Simulation summary

According to LAK on r²SCAN geometries, a Zn atom (neighbours O at 1.94, 2.08 and 2.10 Å; H at 1.60 Å; nearest metal In at 2.88 Å; 1.6 Å from the defect) at interstitial H (charge -1; as H on metal; nearest metals Zn at 1.6 Å, In at 2.0 Å, Zn at 2.5 Å, Zn at 2.5 Å and Ga at 3.0 Å) in InGaZnO₄ (amorphous) (remark: such values missed their lab check; a learned potential made the glass; usually not the lowest form at this charge; the sign means little, as η is near 1) has an electric quadrupole interaction constant C_Q(⁶⁷Zn) of -35.9 MHz and a η (EFG) of 0.98.